First-principles data

We ran r2SCAN+rVV10 on dicarbonyl(methylcyclopentadienyl)(nitrosyl)molybdenum adsorbed on a full inhibitor layer of aniline (bound by aniline → C6H6N* + ½ H2; 4.5 per nm²) on pristine (100) surface of TiN (1.78 nm² surface unit cell) (remark: its electronic state is in doubt) and found that its shortest distance from the molecule's C to an inhibitor's H is 2.63 angstrom, its Mo height of the precursor above the pristine layer's top heavy atom is 3.5 angstrom and its net QTAIM (Bader) charge of the adsorbed species is -0.01 e.
When (cyclopentadienyl)tris(dimethylamido)zirconium adsorbed on a full inhibitor layer of aniline (bound by aniline + OH* → C6H6N* + H2O; 4.2 per nm²) on amorphous HfO2 surface with an OH density of 6.7 nm⁻² (1.19 nm² surface unit cell) is calculated with r2SCAN+rVV10 (remark: one patch of a glass that a learned potential made), the shortest distance from the molecule's C to an inhibitor's H is 2.62 angstrom, the Zr height of the precursor above the pristine layer's top heavy atom is 1.9 angstrom and the net QTAIM (Bader) charge of the adsorbed species is 0.01 e.
When pentakis(dimethylamido)tantalum adsorbed on a full inhibitor layer of aniline (bound by aniline → C6H6N* + ½ H2; 5.4 per nm²), less one molecule per cell, on clean (111) surface of copper (1.48 nm² surface unit cell) is calculated with r2SCAN+rVV10, the shortest distance from the molecule's C to an inhibitor's H is 2.61 angstrom, the Ta height of the precursor above the pristine layer's top heavy atom is 4.2 angstrom and the net QTAIM (Bader) charge of the adsorbed species is 0.01 e.